Simulation summary

crystal	space group	system	functional	remark	result
Nb-for-Ta substitution in amorphous Ta₄₀W₃₅Si₂₅	-	mean over sites	r2SCAN meta-GGA	a learned potential made the glass	Bader charge of Nb 0.78 e; volume of the Bader basin of Nb 14.3 Å3; local magnetic moment of Nb 0 μ_B; minimum interatomic distance to Nb 2.53 Å
Nb-for-W substitution in amorphous W₆₄B₂₀N₁₆	-	mean over sites	r2SCAN meta-GGA	a learned potential made the glass	Bader charge of Nb 1.20 e; volume of the Bader basin of Nb 12.5 Å3; local magnetic moment of Nb 0 μ_B; minimum interatomic distance to Nb 2.12 Å
tetragonal SrTiO3	I4/mcm	Mg on Ti's site next to Nb on Ti's site, charge -1, atom: Nb with 6 O at 1.90 to 2.01 Å, part of the defect	r2SCAN meta-GGA	-	QTAIM atomic charge of Nb in the ground state 2.78 e
Nb/1H-WSe₂ free-standing monolayer with two adjacent top-face Se monovacancies (one Nb atom)	-	where it lands from below	r2SCAN+rVV10	-	Bader charge of Nb 1.05 e; Hirshfeld spin population of Nb, N↑ − N↓ 1.50 μ_B; net magnetic moment (spin) 3 μ_B; shortest Nb–Se distance d_min 2.41 Å; shortest Nb–W distance d_min 2.61 Å